Simulation summary

Na2Ba3C4N8 [P21/c] | r2SCAN shifted to the HSE06 gap | long-wavelength index of refraction: 1.89 | high-frequency dielectric constant: 3.56 | 589 nm refractive index: 1.93 | Δn(λ → ∞): 0.194 | birefringence at a wavelength of 589 nm: 0.210 | constringence: 31
NaI [Fm-3m] | r2SCAN+rVV10 | pressure derivative of the band gap: 174 meV/GPa | theoretical V(dE_g/dV): -3.29 eV | theoretical direct-gap volume deformation potential aV: -3.29 eV | inverse volume compressibility: 18.9 GPa; vs measured: pressure slope of the gap 143 meV/GPa (NaCl structure, from exciton energy shift), bulk modulus 14.7 GPa (powder, isothermal, static compression)
Rh2La2O7 [Fd-3m] | DFT (r2SCAN) (remark: metallic, and in good metals electrons carry most of the heat) | K/G: 2.51 | longitudinal sound velocity vL: 6.47 km/s | sound velocity vT (shear mode): 3.30 km/s | average sound speed v_avg: 3.70 km/s | T_Debye: 468 K | minimal lattice thermal conductivity (k_min): 1.3 W m⁻¹ K⁻¹
Pt2Rh4Y2B [I4/mmm] | DFT (r2SCAN) | atomic volume: 15 A^3/atom
Mn3S4 [P-1] | DFT (r2SCAN) | mean Bader effective charge QB of Mn: 1.29 e | mean Bader effective charge QB of S: -0.97 e
P2TeO6F2 [P-3] | r2SCAN+rVV10 | density of states effective mass for electrons: 2.7 m0 | effective DOS Nc (T = 300 K): 1.1e+20 cm⁻³ | energy of the next conduction band above the lowest one: 0.16 eV | mh*: 3.5 m0 | hole DOS mass mdh: 3.7 m0 | valence-band effective DOS at 300 K: 1.8e+20 cm⁻³
Cs2PuO4H2 [P-1] | r2SCAN shifted to the HSE06 gap | long-wavelength index of refraction: 1.81 | high-frequency dielectric constant: 3.28 | 589 nm refractive index: 1.87 | Δn(λ → ∞): 0.281 | birefringence at a wavelength of 589 nm: 0.393 | constringence: 11
CrMn3 [P-4m2] | DFT (r2SCAN) | unscreened Drude plasma energy: 2.71 eV | minimum unscreened plasma energy over polarizations: 2.62 eV | ħω of the lowest plasmon: 12.21 eV | solar-weighted absorptance of an optically thick sample: 47 % | fraction of daylight transmitted by a 10-nm-thick film: 24 % | width of the hyperbolic frequency range: 0.00 eV
PdAg5Au4 [P4/mmm] | DFT (r2SCAN) | Vzz at the Pd nucleus: 0.90 ×10²¹ V/m² | palladium electric field gradient (EFG) asymmetry parameter: 0.00 | magnitude of CQ(Pd): 14.3 MHz | maximum palladium nuclear quadrupole resonance (NQR) frequency: 4.29 MHz
RbScGeS3 [P21/m] | r2SCAN+rVV10 | mean Bader effective charge QB of Rb: 0.83 e | mean Bader effective charge QB of Sc: 1.87 e | mean Bader effective charge QB of Ge: 0.75 e | mean Bader effective charge QB of S: -1.15 e
LaCuSe2 [P21/c] | DFT (r2SCAN) | pressure derivative of the band gap: -1.4 meV/GPa | theoretical V(dE_g/dV): 0.09 eV | theoretical direct-gap volume deformation potential aV: 0.09 eV | inverse volume compressibility: 62.3 GPa
Sc4As3Se [Cmmm] | DFT (r2SCAN) | optical absorption per unit volume of a small spherical particle in water between 400 and 700 nm: 12 μm²/μm³ | optical absorption per unit volume of a small spherical particle in water between 700 and 1350 nm: 7.4 μm²/μm³
Al3Cu2IrZrHf2 [Amm2], Mössbauer signal from 193Ir nuclei | DFT (r2SCAN) | Ir isomer shift δ (vs. Ir metal): 1.39 mm/s
AlMnRh2 [Fm-3m] | DFT (r2SCAN) | Rh 4d electron count per atom (filled states): 8.5 | Rh 4d-band center vs. EF (occupied states): -2.82 eV | Mn 3d electron count per atom (filled states): 5.5 | Mn 3d-band center vs. EF (occupied states): -2.91 eV | Al 3p electron count per atom (filled states): 2.2 | Al 3p-band center vs. EF (occupied states): -3.80 eV
MoFeCa2O6 [C2/m] | r2SCAN+U | energy separation to the next valence band of the same spin: 1.26 eV
InAgTi4 [Cmmm] | DFT (r2SCAN) | imaginary dielectric function ε2 (interband only) at 3 eV: 17 | imaginary dielectric function ε2 (interband only) at 5 eV: 6.7
Au3Cs6H2Cl [C2/m] | r2SCAN+rVV10 | atomic volume: 40 A^3/atom
YCu2Al9 [I41/amd] | DFT (r2SCAN) | D(EF): 0.46 per eV per atom
W13Mo3 [Amm2] | DFT (r2SCAN) | real part of the dielectric function at 633 nm: 6.6 | imaginary part of the relative permittivity at 633 nm: 27
TaNb6Rh2 [C2/m] | DFT (r2SCAN) | Vzz at the Ta nucleus: 5.68 ×10²¹ V/m² | tantalum electric field gradient (EFG) asymmetry parameter: 0.26 | magnitude of CQ(Ta): 435 MHz | maximum tantalum nuclear quadrupole resonance (NQR) frequency: 92.6 MHz | Vzz at the Rh nucleus: 6.97 ×10²¹ V/m² | rhodium electric field gradient (EFG) asymmetry parameter: 0.14
Ge2As2O7 [P-1] | DFT (r2SCAN) | formation enthalpy: -1.5 eV/atom
ZnCdO2 [Pna21] | r2SCAN shifted to the HSE06 gap | long-wavelength index of refraction: 2.14 | high-frequency dielectric constant: 4.56 | 589 nm refractive index: 2.27 | Δn(λ → ∞): 0.014 | birefringence at a wavelength of 589 nm: 0.090 | threshold energy for direct absorption of 1 per micrometer: 1.61 eV
Cu4Dy4K2S9 [C2/m] | hybrid DFT (HSE06) (remark: 4f levels left out) | theoretical lowest direct bandgap: 1.99 eV
Bi2SnGa2 [P4/mbm], Mössbauer signal from 119Sn nuclei | r2SCAN+rVV10 | isomer shift (IS) at the Sn site relative to CaSnO3 or SnO2: 2.86 mm/s | ΔEQ(Sn): 0.56 mm/s | Vzz at the Sn nucleus: -6.73 ×10²¹ V/m² | tin electric field gradient (EFG) asymmetry parameter: 0.00